DFT results

substitutional P on a threefold-coordinated Ge site with three Ge neighbors near the GeO2/Ge(001) interface, 1.4 Å into the Ge from interface 2 / r2SCAN (remark: one site in one model; not checked against measurements) / passivation reaction energy (negative if exothermic) exchanging atoms with black P and Ge (Fermi level at mid-gap of Ge): -0.32 eV